{"compound": "gaseous Sr(C5Me5)", "system": "name: (pentamethylcyclopentadienyl)strontium", "method": "binary-encounter-Bethe (BEB) theory on G0W0 levels//ωB97X-D3(BJ)", "remark": "not checked against measurements", "ionization rate constant Kiz for Maxwellian electrons at Te = 2 eV [m³/s]": 6.9e-15, "ionization rate constant Kiz for Maxwellian electrons at Te = 3 eV [m³/s]": 2.5e-14, "ionization rate constant Kiz for Maxwellian electrons at Te = 5 eV [m³/s]": 8.7e-14, "ionization rate constant Kiz for Maxwellian electrons at Te = 10 eV [m³/s]": 3e-13}
{"compound": "tetragonal PbTiO3(001) thin film (space group P4mm) with platinum (001) top and bottom electrodes shorted together", "system": "17 cation planes thick, ending in TiO2, fcc Pt strained to fit the film, abrupt single-domain model, with Al in place of all the outermost cations at its top interface, polarized toward the top interface, reached by spontaneous reversal from the opposite polarity", "method": "r2SCAN+rVV10", "remark": "not checked against measurements; carriers spilled into the film in r2SCAN+rVV10, so barriers and fields reflect a pinned band edge, not the interface", "normal component of the electric field within the film (negative if directed against the polarisation) [MV/cm]": -2.4}
{"compound": "alpha-Al2O3", "space_group": "R-3c, #167", "system": "zinc–vacancy complex (Zn_Al–V_Al), charge -2, spin 1, about C1 symmetry, nucleus: Zn with 6 O at 1.93 to 2.20 Å, part of the defect, 3.75 Å from the atom with the most spin", "method": "PBEsol on HSE06 geometries", "CQ(⁶⁷Zn) [MHz]": 17.3, "site spin magnetisation (Voronoi-cell integration) [electrons]": 0.062}
{"compound": "Sn at the Rh/TiN coincidence phase boundary with (111) planes facing each other and N-terminated TiN", "system": "solute coverage 1 atom per 1.00 nm², 16:13 coincidence cell, 13.9° rotation, TiN strained -0.4% and -0.4%", "method": "RPBE", "remark": "not checked against measurements; an idealized interface, with no sites tried inside the TiN", "minimum segregation energy over all sites, relative to a substitutional site in bulk Rh (negative if bound) [eV]": -0.20}
{"compound": "amorphous InGaZnO4 of low density (5.24 g/cm³)", "system": "O atom (neighbours Ga at 1.88 Å (which has 4 O), In at 2.10 Å (6 O), Zn at 2.22 Å (5 O), In at 2.36 Å (5 O); 2.82 Å from the defect) at an O vacancy (charge +2; the missing O was bonded to 1 In, 1 Ga and 2 Zn; nearest metals In at 2.3 Å, Zn at 2.4 Å, Zn at 2.5 Å, Ga at 2.8 Å and Zn at 3.4 Å), 1 eV broadening, energy scale calibrated to ZnO's measured peak", "method": "r2SCAN with half a core hole", "remark": "not checked against measurements; a learned potential made the glass", "maximum cross-section σ_max of the 1st of 4 O K-edge absorption peaks [Mb]": 1.06, "O K-edge XAS intensity at the top of peak 2 of 4 (as a cross section) [Mb]": 0.81, "O K-edge XANES intensity at the top of peak 3 of 4 (as a cross section) [Mb]": 0.91, "O K-edge NEXAFS peak height (absolute cross section, 4th of 4 peaks) [Mb]": 0.51}
{"compound": "h-BN", "space_group": "P6_3/mmc, #194", "system": "boron-on-nitrogen antisite defect, total magnetic moment 1 μB for q = +1 and 0 μB for q = 0", "method": "HISS", "remark": "one vibration describes it poorly; such values missed their lab check", "Huang-Rhys parameter for charge state +1, from the relaxed geometry of charge state 0": 18, "effective mode energy in charge state +1, one-dimensional +1/0 configuration coordinate [meV]": 33, "Huang-Rhys parameter for charge state 0, from the relaxed geometry of charge state +1": 98, "effective mode energy in charge state 0, one-dimensional +1/0 configuration coordinate [meV]": 17, "emission linewidth at 0 K for electron capture by the +1 charge state [eV]": 0.39}
{"compound": "orthorhombic Sb2S3", "system": "tungsten dopant on an antimony site, 4c site, 5-fold coordinated by sulfur, average site–S distance 2.70 Å", "method": "HSE06 hybrid DFT", "remark": "spin-orbit coupling matters here, and is left out; less sure for a partly filled d or f shell; the carriers may be the host's own", "(0/2−) transition level above the valence band [eV]": 1.51, "(0/2−) transition level below the conduction band [eV]": 0.32}
{"compound": "amorphous SiO2 between TiN(001) electrodes with 1.7 more O per nm²", "system": "O atom (bonded to 2 Si at 1.61 to 1.66 Å with an angle of 138°; 2.4 Å from the defect's centre; 3.7 Å into the amorphous SiO2 from the electrode's outer plane) at an O vacancy (1.9 Å into the amorphous SiO2 from the electrode's outer plane) in a stack", "method": "r2SCAN meta-GGA", "remark": "one small model of the interface", "q_Bader(O) in the ground state [e]": -1.68, "screening charge (electrons gained) on the core-hole atom in bands within roughly 1 eV of EF": 0.00}